surface reaction N2H4(ads) → 2 NH2(ads) on Ir(111) with 1.9 preadsorbed Cp ligands per nm², lateral cell area: 1.61 nm² / harmonic transition-state theory on RPBE//rev-vdW-DF2 (remark: the layer has a lower arrangement that the search missed) / log10 kf(200 °C) in s⁻¹ 6.2 / log10 kf(300 °C) in s⁻¹ 7.2 / log10 kf(400 °C) in s⁻¹ 7.9
the reaction HCHO* → HCO* + H* on Mo(110) precovered with 2.3 (EtCp) per nm², 1.75 nm² cell / harmonic transition-state theory on rev-vdW-DF2 (remark: this method missed its lab check on clean surfaces' barriers) / log10 kf(200 °C) in s⁻¹ 7.1 / log10 kf(300 °C) in s⁻¹ 8.2 / log10 kf(400 °C) in s⁻¹ 9.0 / 300 °C reverse rate constant per site at unit coverages, log10(k/s⁻¹) 4.6
reaction of adsorbed HfI4 with adsorbed SiH3 to adsorbed HfI3 and adsorbed SiH3I on Si-terminated HfSi(210) (axes b < c < a) / harmonic transition-state theory on r2SCAN+rVV10//rev-vdW-DF2 (remark: the same calculation in rev-vdW-DF2 missed its lab check on barriers) / log10 of the forward rate coefficient in s⁻¹ per surface site at 200 °C, for unit coverages of the reactants 4.8 / log10 of the forward rate coefficient in s⁻¹ per surface site at 300 °C, for unit coverages of the reactants 6.2 / log10 of the forward rate coefficient in s⁻¹ per surface site at 400 °C, for unit coverages of the reactants 7.1 / 300 °C reverse rate constant per site at unit coverages, log10(k/s⁻¹) 8.1
reaction NiCp(NO)* → Ni(cyclo[CCHCHCHCH])(NO)* + H* on Al-terminated Ni2Al3(10-11) / harmonic transition-state theory on rev-vdW-DF2 (remark: this method missed its lab check on barriers; it probably has a faster way to split; only an estimate, as no saddle converged; further bonds break past the saddle) / log10 kf(200 °C) in s⁻¹ 11.0 / log10 kf(300 °C) in s⁻¹ 11.5 / log10 kf(400 °C) in s⁻¹ 11.8 / 300 °C reverse rate constant per site at unit coverages, log10(k/s⁻¹) 10.0 / base-10 logarithm of the reactive sticking coefficient at 300 °C 0.0